Simulation summary

1. Hf4 N4 Ti1 V1 (space group No. 8): r2SCAN Ti–neighbour distance averaged over the 3 closest atoms 2.039 Å, V–neighbour distance averaged over the 3 closest atoms 2.022 Å
2. Hf4 O4 Ti3 Zr1 (space group No. 8): r2SCAN Ti–neighbour distance averaged over the 3 closest atoms 2.224 Å, Zr–neighbour distance averaged over the 3 closest atoms 2.311 Å